DFT results

Calculations on a two-dimensional structure of AgBiP2Se6 (+1.5% biaxial strain in its plane) with HSE06@PBE yield an ionization potential of 6.30 eV.

Calculations on a sheet of SiP (-2% biaxial strain in its plane) with HSE06@PBE yield an ionization potential of 6.14 eV.